First-principles data

Si(100)-(2×1), with one Cl on each dimer atom, etch step (*Ge)2(*GeCl)SiCl + Cl(g) → (*Ge)2SiCl2 + *GeCl• (Cl• breaking the Si-Ge dimer bond, from the Si side; Ge in place of three of the site's Si neighbours), 1.18 nm² cell by RPBE//r2SCAN+rVV10 (remark: r2SCAN+rVV10 missed its lab check on barriers; its electronic state is in doubt; other bonds change too; semilocal DFT tends to lower or remove radicals' barriers; the etchant has already bound at the start; the saddle may be that of another motion; without the halogen atom's spin-orbit coupling) -> transition state energy with respect to the separated reactants -0.51 eV
Si(110)–SiO2 interface, O atom (bonded to 1 H at 0.99 Å and 2 Si at 1.74 to 1.75 Å; bonded to the added H; 3.5 Å into the amorphous SiO2 from the interface) at interstitial H (charge +1; 4.3 Å into the amorphous SiO2 from the interface) in a stack by PBEsol ΔSCF on HSE06 geometries (remark: atoms' shifts narrowly missed their lab check; one small model of the interface) -> O 1s chemical shift from the average binding energy in the bulk-like region of the amorphous SiO2 in the absence of the defect 3.49 eV, initial-state (IS) core-level shift ΔE_IS of O 1s, with the mean binding energy inside the defect-free amorphous SiO2 taken as zero 3.54 eV, final-state term in ΔE_B(O 1s), taking the interior mean of the defect-free amorphous SiO2 as zero -0.05 eV
an O vacancy with added NH near the interface of amorphous Al2O3 on amorphous InGaZn4O7, 0.1 Å into the amorphous Al2O3 from interface 1 by HSE06 (remark: one site in one model) -> net spin magnetic moment in charge state +2 0.00 Bohr magnetons
adsorbed bismuth cluster of 2 atoms on single-layer MoS2, putative global minimum, unreacted with the surface by HSE06+D3(BJ)//r2SCAN+rVV10 (remark: the same calculation in r2SCAN+rVV10 missed its lab check) -> E_b = [n E_adatom/slab − E_cluster/slab − (n − 1) E_slab]/n 1.04 eV, binding energy of one atom to the rest of the adsorbed cluster, relative to an isolated adatom (positive if bound) 2.08 eV, E_b/n relative to isolated gas-phase atoms (positive = bound) 1.59 eV
wurtzite-structure AlN containing 4.17 at.% calcium and 4.17 at.% germanium relative to total cations, zero stress, one Al44Ca2Ge2N48 special quasirandom structure (SQS) by PBEsol -> longitudinal bulk acoustic wave velocity along the c axis, open circuit 10.31 km s⁻¹
CHCOH adsorbed on the Rh(111) surface by rev-vdW-DF2 -> adsorption zero-point energy difference, adsorbed minus free state 0.08 eV, net Bader charge of the adsorbate -0.21 e, work-function difference between the surface with and without the adsorbate, one adsorbate per 1.01 nm² -0.24 eV, harmonic ν_max of the adsorbate 3544 cm-1
vacancy-compensated Mg-doped Pca2₁ Hf0.5Zr0.5O2, Mg on 3.12% of cation sites and vacancies on 1.56% of O sites, (111) film, ε_xx = ε_yy = -1%, single SQS cell (Zr16Hf15MgO63) by r2SCAN+rVV10 -> O effective coordination number 3.4, mean bond length around O 2.128 Å
wurtzite-structure AlN containing 8.33 at.% magnesium and 8.33 at.% titanium relative to total cations, (0001) monodomain film, in-plane biaxial strain -1%, a single quasi-random Al40Mg4Ti4N48 configuration by LDA (remark: not checked against measurements) -> piezoelectric coefficient e33 1.77 C/m², piezoelectric coefficient e31 -0.72 C/m², piezoelectric coefficient e15 -0.38 C/m², effective piezoelectric stress coefficient e31,f of a clamped film -1.39 C/m²
RhAl/Al0.67Sc0.33N/RhAl stack in short circuit ((0001)-oriented wurtzite film, Al-terminated (001) electrodes), 8 cation planes thick, ordered alloy with zigzag chains of the rarer cation, CsCl-type RhAl strained to fit the film, abrupt single-domain model, at the interface that the polarization points away from by r2SCAN+rVV10 (remark: not checked against measurements; the electrode is strained by up to 5.3%) -> areal density of contacts between nitrogen in the film and aluminum in the electrode 10.9 per nm², minimum N(film)–Al(electrode) interatomic distance d_min 1.88 Å, ⟨d⟩ of N(film)–Al(electrode) contacts 1.95 Å, areal density of contacts between scandium in the film and aluminum in the electrode 9.6 per nm², minimum Sc(film)–Al(electrode) interatomic distance d_min 2.82 Å, ⟨d⟩ of Sc(film)–Al(electrode) contacts 3.05 Å
gaseous Al2(NHtBu)2Cl4 in the saturated vapor over solid Al2(NHtBu)2Cl4, P21/c molecular solid, 2 f.u. in each primitive cell, hypothetical packing borrowed from the analogous gallium compound by r2SCAN+rVV10//rev-vdW-DF2 (remark: the same calculation in rev-vdW-DF2 missed its lab check on differences between like compounds; melting and decomposition are ignored; a very soft mode may overstate the entropy and pressure) -> mole fraction in the saturated vapor at a total pressure of 1 Torr 1
amorphous indium gallium zinc oxide with an atomic ratio of In:Ga:Zn = 2:3:1, O atom (bonded to 2 Ga and 2 Zn; 2.42 Å from the defect) at interstitial H (charge +1; as a hydroxyl; nearest metals Ga at 2.4 Å, In at 2.4 Å, Zn at 2.5 Å, Ga at 2.6 Å and Ga at 2.9 Å) by r²SCAN (remark: such values missed their lab check; a learned potential made the glass) -> oxygen-17 quadrupolar coupling C_Q -2.71 MHz, electric field gradient asymmetry parameter 0.44
bare amorphous InGaZnO4, F atom (bonded to Ga and Zn of the surface) of reacted F2 (split into F (on Ga and Zn) and F (on Zn)), coverage 0.86 per nm² by r2SCAN on r2SCAN+rVV10 geometries (remark: one small patch, and a learned potential made the glass; other products may be lower) -> ground-state q_Bader(F) -0.75 e, q_Bader(F) with the core hole (hole charge included) -0.01 e, adsorbate Bader electron gain in the core-hole state (overstates charge transfer) 0.25